Calculated properties

Task: estimate the r²SCAN0 result for Cu4Zn2Sn2Se7S in P1.
Answer: energy of mixing from Cu2ZnSnS4 and Cu2ZnSnSe4 in the Pmn21 structure 3.493 meV/atom